Calculated properties

| Formula | Symmetry | Functional | Remark | Formation energy [eV per atom] | measured |
|---|---|---|---|---|---|
| Hf3GeN2 | P63/mmc | PBEsol | - | -1.4 | - |
| FeHf6As2 | P-62m | r²SCAN+rVV10 | - | -0.6 | - |
| Sc4NbCo5 | P4/mmm | r²SCAN+rVV10 | doubtful: it includes the strain energy of another functional's geometry | -0.3 | - |
| SrNiSiN | P4/nmm | r²SCAN | - | -0.9 | - |
| RuMnCrAs | F-43m | r²SCAN | - | 0.0 | - |
| BiLuO3 | Pnma | HSE06 | - | -2.4 | - |
| Au3Pd2La2 | C2/m | r²SCAN | - | -0.8 | - |
| PtI3 | P321 | MACE-MPA-0 (machine-learned potential) | - | -0.2 | Pt2I6 (phase not stated): formation enthalpy -168 kJ/mol |
| NiPt2Y3 | P4/mmm | PBEsol | - | -0.9 | - |
| AlNi2SiGe2 | P1 | HSE06 | - | -0.4 | - |
| Sn2Zn2La3 | Immm | PBEsol | - | -0.6 | - |
| Zn3Mg3Hg2Cd2Se10 | Pm | vdW-DF3-opt2 | doubtful: it includes the strain energy of another functional's geometry | -0.7 | - |
| Ru2CaGeAs | I4mm | SevenNet-l3i5 (machine-learned potential) | - | -0.6 | - |
| lead dioxide | I4/m | PBEsol | - | -0.9 | PbO2 (plattnerite, P42/mnm): formation enthalpy -277.4 kJ/mol, or -0.9584 eV/atom (298.15 K) |
| Ti8NbWN10 | Cmmm | r²SCAN | - | -1.7 | - |
| ZnCd4S4Se | R3m | LDA | doubtful: it includes the strain energy of another functional's geometry | -0.7 | - |
| Al2Ga4Ag2Mg3 | P-3m1 | r²SCAN+D4 | doubtful: it includes the strain energy of another functional's geometry | -0.1 | - |
| ScCa2SbO6 | P21/c | LDA | doubtful: it includes the strain energy of another functional's geometry | -3.1 | - |
| Mg4Ca8Sr | I4/mmm | r²SCAN+SOC | doubtful: it includes the strain energy of another functional's geometry | 0.0 | - |
| Co2Ga3 | P-3m1 | r²SCAN | - | -0.2 | - |
| TaCrN | P31m | LDA | doubtful: it includes the strain energy of another functional's geometry | -1.0 | - |
| ZnLaCd4 | Pmma | MS-B86bl | doubtful: it includes the strain energy of another functional's geometry | -0.3 | - |
| Rh3W | Pmmn | r²SCAN+D3(BJ)+SOC | doubtful: it includes the strain energy of another functional's geometry | -0.3 | - |
| Ga4PBi2Sb | P-42m | rMS-RPBEl | - | 0.0 | - |
| Mo2P3 | C2/m | HSE06 | - | -0.6 | - |
| Au2Nb5Zr | P-4m2 | PBEsol | - | -0.2 | - |
| SnPd5Se2 | I4/mmm | HSE06+D3(BJ) | doubtful: it includes the strain energy of another functional's geometry | -0.5 | - |
| Zn3Pd2Ti | P4mm | r²SCAN | - | -0.4 | - |
| Au4Y3LaGe4 | C2/m | HSE06 | doubtful: it includes the strain energy of another functional's geometry | -0.9 | - |
| BiSc4TeSe2 | I-4m2 | PBEsol | - | -1.3 | - |
| CdZn4S4Se | I-4 | WC | doubtful: it includes the strain energy of another functional's geometry | -0.7 | - |
| Sn2InPd2Au | P-3m1 | r²SCAN+SOC | doubtful: it includes the strain energy of another functional's geometry | -0.2 | - |